## shorted MIM capacitor with a wurtzite Al0.67Sc0.33N(0001) dielectric and Al(111) electrodes, film: 12 cation layers, single domain, alloy ordering: zigzag minority-cation chains, electrodes: FCC Al strained to film, interfaces: abrupt
TASK on r2SCAN+rVV10 geometries results
remark: the same calculation in HSE06 missed its lab check; an electrode reconstructed
Schottky barrier for electrons Φ_Bn (P away from the contact): 1.22 eV
electron Schottky barrier height with polarization pointing toward the interface: 1.48 eV
p-type SBH (polarization away from the interface): 2.74 eV
φ_Bp at the interface where P points from the film into the electrode: 2.49 eV

## reaction Ta((CH3)3CN)(N(CH3)2)(NH2)* → Ta((CH3)3CN)(NH2)* + N(CH3)2* on N-terminated ε-TaN(10-11)
RPBE//rev-vdW-DF2 results
remark: this method puts whole depositions too far uphill
reaction energy for separately adsorbed reactants and products: -0.18 eV

## α-cristobalite SiO2(101) with 4.9 single silanols per nm², reaction O-Hf(OMe)3* + H2O → O-Hf(OH)(OMe)2* + MeOH (co-reactant's ligand exchange; following O-H* + Hf(OMe)4 → O-Hf(OMe)3* + MeOH; the grafted Hf is bonded to one O and one OH of the surface), 1.63 nm² cell
HSE06-D3(BJ)//r2SCAN+rVV10 results
remark: not checked against measurements
reactant adsorption energy (negative if bound): -0.81 eV
net reaction energy including product desorption, from separated reactants to separated products: 0.02 eV
ΔE_rxn from the separated reactants to the adsorbed products, prior to desorption: -0.69 eV
energy required to desorb the gaseous product: 0.71 eV

## clean C54-TiSi2(001), C atom (bonded to O and 2 C, and to Si of the surface) of intact adsorbed acetone, adsorbate coverage of 0.64 per nm²
r2SCAN ΔSCF on r2SCAN+rVV10 geometries results
remark: its lab check passed, but had no case like this; the thin slab distorts; the surface is metastable, as it has a lower form
C 1s core-level binding energy (CLBE, Fermi-level reference, aligned to one measured peak): 285.72 eV

## orthorhombic antipolar HfO2 (space group No. 61, Pbca) containing gadolinium on 12.5% of its cation sites and charge-balancing oxygen vacancies on 3.12% of its O sites, cell and ions relaxed to zero stress, single Hf28Gd4O62 SQS cell
r2SCAN+rVV10 results
remark: not checked against measurements
shortest pseudocubic lattice parameter: 5.050 Å
second-longest pseudocubic lattice parameter: 5.118 Å
longest pseudocubic lattice parameter: 5.254 Å

## cubic Si (silicon) (Fd-3m, no. 227), chromium interstitial at the 30° Shockley partial, Burgers vector 1/6⟨112⟩, line along ⟨110⟩, glide plane (111), core structure: glide set, with its core atoms paired along the line, one defect per 15.4 Å of line
DFT-r2SCAN results
remark: not checked against measurements
Fermi level above the bulk VBM at which the defect in the bulk changes between charge states +1 and 0: 0.71 eV

## adsorbate-free W(110), Cl atom (in Cl2Si; bonded to Si, and to W of the surface) of reacted Si2Cl6 (split into ClSi (on W), Cl2Si (on W) and 3 × Cl (on W)), adsorbate coverage of 0.88 per nm²
PBEsol ΔSCF on r2SCAN+rVV10 geometries results
remark: not checked against measurements; other products may be lower
Cl 2p3/2 core-electron binding energy shift (ΔCEBE) relative to Cl bound to Si in an isolated Si2Cl6 molecule once the adsorbate-free substrate's work function is added: -2.84 eV

## Mo(N(CH3)2)4 adsorbed on Mo(110) precovered with 24.0 B per nm², slab area 1.75 × 10⁻¹⁴ cm² per cell
RPBE//rev-vdW-DF2 results
remark: the same calculation in rev-vdW-DF2 missed its lab check on clean surfaces; the search may have missed a lower arrangement of the layer
chemisorption or physisorption energy (negative if bound): -0.98 eV